Simulation summary

r2SCAN predicts that BaPdGeSi2 (space group I4mm) has a colour CIELAB (L*) of 74, a colour CIELAB (a*) of 0.00, a colour CIELAB (b*) of -4 and a colour CIELAB (C*) of 4.